amorphous In-Ga-Zn-O (In:Ga:Zn = 3:2:1), Ga atom (bonded to 4 O; 3.48 Å from the defect) at an O vacancy holding one H (charge -1; as H on metal; the missing O was bonded to 4 In; nearest metals In at 1.9 Å, In at 2.1 Å, In at 2.4 Å, In at 2.9 Å and Ga at 3.5 Å) by r2SCAN meta-GGA (remark: not checked against measurements; a learned potential made the glass; it may ionize in a larger cell; metals trap two of the electrons, and in HSE06 such forms are almost never as stable as charge +1; without the cell's charged background, about 0.2 eV higher per unit of positive charge; with the core hole its sign may differ) → initial-state contribution to the Ga 1s binding energy shift from the average over Ga atoms in the defect-free film -0.11 eV, change in the atom's initial-state Ga 1s binding energy on introducing the defect -0.26 eV
amorphous Ga2O3, Ga atom (bonded to 4 O; to 5 O without the defect; 2.33 Å from the defect) at interstitial H (charge +1; as a hydroxyl; nearest metals Ga at 2.3 Å, Ga at 2.3 Å, Ga at 2.5 Å, Ga at 2.5 Å and Ga at 3.1 Å) by r2SCAN meta-GGA (remark: not checked against measurements; a learned potential made the glass; without the cell's charged background, about 0.2 eV higher per unit of positive charge; with the core hole its sign may differ) → initial-state contribution to the Ga 1s binding energy shift from the average over Ga atoms in the defect-free film -0.14 eV, change in the atom's initial-state Ga 1s binding energy on introducing the defect -0.01 eV
amorphous ternary oxide containing indium and gallium in a mole ratio of 1 to 5, Ga atom (bonded to 4 O; 2.57 Å from the defect) at interstitial H (charge -1; as a hydroxyl; nearest metals Ga at 2.6 Å, In at 2.7 Å, Ga at 2.8 Å, Ga at 2.9 Å and Ga at 3.2 Å) by r2SCAN meta-GGA (remark: not checked against measurements; a learned potential made the glass; metals trap two of the electrons, and in HSE06 such forms are almost never as stable as charge +1; includes a lasting rearrangement of the glass; without the cell's charged background, about 0.2 eV higher per unit of positive charge; with the core hole its sign may differ) → initial-state contribution to the Ga 1s binding energy shift from the average over Ga atoms in the defect-free film 0.37 eV, change in the atom's initial-state Ga 1s binding energy on introducing the defect 0.07 eV
amorphous ternary oxide containing indium and gallium in a mole ratio of 1 to 2, Ga atom (bonded to 5 O; 3.22 Å from the defect) at an O vacancy holding one H (charge -1; as H on metal; the missing O was bonded to 1 In and 2 Ga; nearest metals Ga at 1.7 Å, Ga at 1.9 Å, In at 2.2 Å, In at 3.2 Å and Ga at 3.5 Å) by r2SCAN meta-GGA (remark: not checked against measurements; a learned potential made the glass; the structure isn't a minimum in HSE06; metals trap two of the electrons, and in HSE06 such forms are almost never as stable as charge +1; without the cell's charged background, about 0.2 eV higher per unit of positive charge; with the core hole its sign may differ) → initial-state contribution to the Ga 1s binding energy shift from the average over Ga atoms in the defect-free film 0.05 eV, change in the atom's initial-state Ga 1s binding energy on introducing the defect 0.05 eV
amorphous ternary oxide containing indium and gallium in a mole ratio of 3 to 1, Ga atom (bonded to 5 O; 2.61 Å from the defect) at an O vacancy (charge +2; the missing O was bonded to 3 In and 1 Ga; nearest metals In at 2.1 Å, In at 2.2 Å, In at 2.6 Å, Ga at 2.6 Å and In at 3.6 Å) by r2SCAN meta-GGA (remark: not checked against measurements; a learned potential made the glass; without the cell's charged background, about 0.2 eV higher per unit of positive charge; with the core hole its sign may differ) → initial-state contribution to the Ga 1s binding energy shift from the average over Ga atoms in the defect-free film -0.04 eV, change in the atom's initial-state Ga 1s binding energy on introducing the defect 0.06 eV
amorphous InGaZnO4 (cooled at 3 K/ps), Ga atom (bonded to 5 O; 3.66 Å from the defect) at an O vacancy holding one H (charge -1; as H on metal; the missing O was bonded to 2 Ga and 2 Zn; nearest metals Ga at 1.6 Å, Zn at 1.7 Å, Zn at 2.0 Å, Ga at 2.5 Å and Zn at 3.4 Å) by r2SCAN meta-GGA (remark: not checked against measurements; a learned potential made the glass; it may ionize in a larger cell; metals trap two of the electrons, and in HSE06 such forms are almost never as stable as charge +1; without the cell's charged background, about 0.2 eV higher per unit of positive charge; with the core hole its sign may differ) → initial-state contribution to the Ga 1s binding energy shift from the average over Ga atoms in the defect-free film -0.09 eV, change in the atom's initial-state Ga 1s binding energy on introducing the defect -0.06 eV
amorphous In-Ga-Zn-O (In:Ga:Zn = 1:3:6), Ga atom (bonded to 4 O; 2.50 Å from the defect) at an O vacancy holding two H (charge 0; as two H on metals; the missing O was bonded to 2 Ga and 1 Zn; nearest metals Ga at 1.8 Å, Ga at 1.9 Å, Zn at 2.5 Å, Ga at 2.6 Å and Zn at 3.2 Å) by r2SCAN meta-GGA (remark: not checked against measurements; a learned potential made the glass; with the core hole its sign may differ) → initial-state contribution to the Ga 1s binding energy shift from the average over Ga atoms in the defect-free film -0.42 eV, change in the atom's initial-state Ga 1s binding energy on introducing the defect 0.11 eV
amorphous ternary oxide containing indium and gallium in a mole ratio of 2 to 1, Ga atom (with a share of the trapped electrons; neighbours O at 1.90, 1.91, 2.07 and 2.12 Å; nearest metal Ga at 2.60 Å; 1.85 Å from the defect) at an O vacancy holding one H (charge -1; as H on metal; the missing O was bonded to 1 In and 2 Ga; nearest metals Ga at 1.8 Å, Ga at 2.0 Å, In at 2.4 Å, Ga at 2.8 Å and In at 3.1 Å) by r2SCAN meta-GGA (remark: not checked against measurements; a learned potential made the glass; it may ionize in a larger cell; metals trap two of the electrons, and in HSE06 such forms are almost never as stable as charge +1; without the cell's charged background, about 0.2 eV higher per unit of positive charge; with the core hole its sign may differ) → initial-state contribution to the Ga 1s binding energy shift from the average over Ga atoms in the defect-free film -0.10 eV, change in the atom's initial-state Ga 1s binding energy on introducing the defect -0.23 eV
amorphous Ga-Zn oxide (Ga:Zn = 1:1), Ga atom (bonded to 4 O; 3.86 Å from the defect) at an O vacancy holding one H (charge +1; as H on metal; the missing O was bonded to 2 Ga and 2 Zn; nearest metals Ga at 1.8 Å, Ga at 2.1 Å, Zn at 2.4 Å, Zn at 2.4 Å and Zn at 3.5 Å) by r2SCAN meta-GGA (remark: not checked against measurements; a learned potential made the glass; without the cell's charged background, about 0.2 eV higher per unit of positive charge; with the core hole its sign may differ) → initial-state contribution to the Ga 1s binding energy shift from the average over Ga atoms in the defect-free film 0.10 eV, change in the atom's initial-state Ga 1s binding energy on introducing the defect 0.14 eV
amorphous In-Ga-Zn-O (In:Ga:Zn = 1:2:1), Ga atom (bonded to 4 O; 3.49 Å from the defect) at an O vacancy holding one H (charge -1; as H on metal; the missing O was bonded to 1 In, 1 Ga and 1 Zn; nearest metals Ga at 1.8 Å, Zn at 2.1 Å, In at 2.6 Å, Zn at 3.0 Å and Ga at 3.2 Å) by r2SCAN meta-GGA (remark: not checked against measurements; a learned potential made the glass; it may ionize in a larger cell; metals trap two of the electrons, and in HSE06 such forms are almost never as stable as charge +1; without the cell's charged background, about 0.2 eV higher per unit of positive charge; with the core hole its sign may differ) → initial-state contribution to the Ga 1s binding energy shift from the average over Ga atoms in the defect-free film -0.18 eV, change in the atom's initial-state Ga 1s binding energy on introducing the defect -0.01 eV
amorphous Ga-Zn oxide (Ga:Zn = 5:1), Ga atom (bonded to 4 O; 3.90 Å from the defect) at an O vacancy (charge 0; the missing O was bonded to 2 Ga and 1 Zn; nearest metals Ga at 1.6 Å, Ga at 1.6 Å, Zn at 2.3 Å, Ga at 2.9 Å and Ga at 3.2 Å) by r2SCAN meta-GGA (remark: not checked against measurements; a learned potential made the glass; with the core hole its sign may differ) → initial-state contribution to the Ga 1s binding energy shift from the average over Ga atoms in the defect-free film 0.08 eV, change in the atom's initial-state Ga 1s binding energy on introducing the defect -0.02 eV
amorphous In-Ga-Zn-O (In:Ga:Zn = 3:1:1), Ga atom (bonded to 4 O; 3.73 Å from the defect) at interstitial H (charge +1; as a hydroxyl; nearest metals Zn at 2.4 Å, In at 2.6 Å, In at 2.7 Å, In at 2.8 Å and In at 3.4 Å) by r2SCAN meta-GGA (remark: not checked against measurements; a learned potential made the glass; without the cell's charged background, about 0.2 eV higher per unit of positive charge; with the core hole its sign may differ) → initial-state contribution to the Ga 1s binding energy shift from the average over Ga atoms in the defect-free film -0.08 eV, change in the atom's initial-state Ga 1s binding energy on introducing the defect 0.01 eV